When a H interstitial in MgHg4S5 (space group I-4m2) is calculated with a hydrogen-like model (on r2SCAN+rVV10's band mass) (remark: a hydrogen-like estimate), the depth of the deepest CTL from the closest band edge is 0.01 eV and the defect donor level below the conduction band edge is 0.01 eV.

When interstitial Cd in La3Al5O12 (space group Ia-3d) is calculated with r2SCAN, against HSE06's band edges, the depth of the deepest CTL from the closest band edge is 1.22 eV.

We ran r2SCAN, against HSE06's band edges on an Au interstitial in orthorhombic calcium titanate and found that its depth of the deepest CTL from the closest band edge is 1.64 eV.

We ran r2SCAN+rVV10, against HSE06's band edges on a H interstitial in In2TeS5 (space group P1) and found that its depth of the deepest CTL from the closest band edge is 1.03 eV, its defect donor level below the conduction band edge is 1.03 eV, its defect acceptor level above the valence band edge is 1.56 eV and its formation energy of interstitial H⁺ with the Fermi level at the valence band maximum is -0.85 eV.